At the PBEsol level, the (10-10) face of hexagonal ScZrIn (space group P63/mmc, No. 194) (film 17.3 angstroms in thickness) (remark: doubtful: the cells may differ in a second way, such as a distortion that only some of them made, so their differences needn't come from the stated change) shows a density of states within about 0.2 eV of the Fermi level of 1.146 states/eV per atom. At the r2SCAN+SOC level, W substituting for Nb in NbVSb4 (space group Cm) (1 in 6) shows a density of states within about 0.4 eV of the Fermi level of 0.344 states/eV per atom. According to AM05, a neutral native Si interstitial (Si_i) in monoclinic TiSi3O8 (space group C2, No. 5) (24-atom supercell, referenced to the pure elements) (remark: doubtful: it includes the strain energy of another functional's geometry) has a defect formation energy of 3.3 eV. According to PBEsol, the (100) face of α-TiAu (film 9.9 angstroms in thickness) has a work function of 3.9 eV.